* non-crystalline InGaZnO4, Ga atom (neighbours O at 1.78, 1.85 and 1.89 Å; nearest metal Ga at 3.00 Å; 1.9 Å from the defect) with the most spin in its sphere at an O vacancy (charge +1; the missing O was bonded to 1 In, 1 Ga and 2 Zn; nearest metals Ga at 1.9 Å, Zn at 2.2 Å, Zn at 2.3 Å, In at 2.5 Å and Zn at 3.3 Å): HSE06 on r2SCAN geometries (remark: a learned potential made the glass; it may ionize in a larger cell; this form is never the stable one in HSE06) site-projected s spin magnetisation (PAW sphere) 0.086 electrons, spin-up minus spin-down p occupancy of the atom's PAW sphere 0.094 electrons, on-site d spin population (PAW sphere) 0.011 electrons
* O vacancy in the interfacial region of orthorhombic Hf0.5Zr0.5O2(100) on amorphous SiO2, 4.6 Å into the amorphous SiO2 from interface 2, at a site bonded to 2 Si: HSE (remark: one site in one model; a metastable level; this method missed its lab check) trap level Et(+1/0) referenced to EV of orthorhombic Hf0.5Zr0.5O2 0.71 eV, transition level below conduction band of orthorhombic Hf0.5Zr0.5O2 (+1/0) 4.86 eV, Fermi level above the amorphous SiO2 VBM at which charge states +1 and 0 have equal formation energy 1.27 eV, conduction band minimum of amorphous SiO2 minus the (+1/0) charge transition level 6.20 eV
* the gas-phase dissociative ionization e⁻ + SnCl2(CO) → SnCl2⁺ + CO + 2 e⁻: ωB97M-V//ωB97X-D3(BJ) (remark: not checked against measurements) thermochemical threshold at 0 K 10.11 eV
* Ca-Si co-doped wurtzite GaN with 8.33% Ca and 8.33% Si on the cation sites, stress-free, one quasi-random Ga40Ca4Si4N48 cell: LDA (remark: not checked against measurements) κ⊥ (static, perpendicular to c, fixed strain) 10.28, static dielectric tensor component ε33 at fixed strain 11.25
* gas-phase silylation TiCpCl3 + Si2H6 → Ti(SiH3)CpCl2 + SiH3Cl: ωB97X-D3(BJ) d(Ti–Si) of the new bond in the first product 2.51 Å, Ti–Si Mayer bond order in the first product (new bond) 0.91, Hirshfeld partial charge on the Ti atom of the first product 0.27 e, newly formed Si–Cl bond distance in product 2 2.05 Å, BO_Mayer(Si–Cl) of the new bond in product 2 1.13, Hirshfeld (stockholder) charge on the second product's Si atom 0.34 e
* the reaction BH2OC(CH3)(CHC(CH3)(O))* → BHOC(CH3)(CHC(CH3)(O))* + H* on Ru(10-11): harmonic transition-state theory on optB88-vdW//rev-vdW-DF2 (remark: the same calculation in rev-vdW-DF2 missed its lab check on barriers; further bonds break past the saddle) log10 k_fwd (s⁻¹) at 200 °C 13.0, log10 k_fwd (s⁻¹) at 300 °C 13.0, log10 k_fwd (s⁻¹) at 400 °C 13.0, log10 kb (s⁻¹ per site, unit coverages) at 300 °C 10.9, reactive sticking coefficient at 300 °C (log10) 0.0
* neodymium-doped wurtzite GaN (8.33% of cation sites), stress-free, one quasi-random Ga44Nd4N48 cell, uniform polarization reversal through the layered hexagonal structure: r2SCAN+rVV10 (remark: 4f levels left out) volume per cation at the transition state 23.53 Å³, c/a ratio at the transition state 1.416, calculated VBM–CBM gap (at the transition state) 1.7 eV
* Si(111) surface with each topmost Si atom bonded to one H atom, etch step (*Si)GeCl3 → *SiCl + GeCl2(g) (GeCl2 leaving), 1.15 nm² cell: HSE06-D3(BJ)//r2SCAN+rVV10 with a CCSD(T) cluster correction (remark: r2SCAN+rVV10 missed its lab check on desorption) rxn energy (to sep. products) 0.83 eV, energy required to desorb the volatile reaction product 0.39 eV